wurtzite gallium mononitride (P6₃mc), Fᵢ–Sn_Ga complex, charge +1, spin 1/2, about C1 symmetry, nucleus: Ga with 4 N at 1.95 to 1.96 Å, 2.68 Å from the atom with the most spin by HSE06 hybrid DFT (remark: the isotropic part lacks core polarization) -> principal ⁶⁹Ga hyperfine value (smallest in size) -26.5 MHz, principal ⁶⁹Ga hyperfine value (middle in size) -28.2 MHz, principal ⁶⁹Ga hyperfine value (largest in size) -29.3 MHz
zinc-blende gallium monoarsenide (F4̄3m), Va_As–B_Ga complex, charge 0, spin 1/2, about Cs symmetry, nucleus: Ga with 4 As at 2.45 to 2.47 Å, 3.63 Å from the atom with the most spin, mean of 3 alike by HSE06 hybrid DFT (remark: this charge is never the stable one; the isotropic part lacks core polarization) -> principal ⁶⁹Ga hyperfine value (smallest in size) 315 MHz, principal ⁶⁹Ga hyperfine value (middle in size) 318 MHz, principal ⁶⁹Ga hyperfine value (largest in size) 341 MHz
monoclinic zirconium(IV) oxide (P2₁/c), Ga_Zr–Al_Zr complex, charge -1, spin 1/2, about C1 symmetry, nucleus: Ga with 4 O at 1.91 to 1.93 Å, part of the defect, 2.69 Å from the atom with the most spin by HSE06 hybrid DFT (remark: this charge is never the stable one; the isotropic part lacks core polarization) -> principal ⁶⁹Ga hyperfine value (smallest in size) -32.1 MHz, principal ⁶⁹Ga hyperfine value (middle in size) -32.5 MHz, principal ⁶⁹Ga hyperfine value (largest in size) -33.9 MHz
beta-gallium sesquioxide (C2/m), Va_O–In_Ga complex, charge +1, spin 1/2, on the Ga site with 4 O at a mean 1.84 Å and the O site with 3 Ga at a mean 1.91 Å, about Cs symmetry, nucleus: Ga with 6 O at 1.92 to 2.08 Å, 3.53 Å from the atom with the most spin, mean of 2 alike by HSE06 hybrid DFT (remark: this charge is never the stable one; the isotropic part lacks core polarization) -> principal ⁶⁹Ga hyperfine value (smallest in size) 22.8 MHz, principal ⁶⁹Ga hyperfine value (middle in size) 23.2 MHz, principal ⁶⁹Ga hyperfine value (largest in size) 26.2 MHz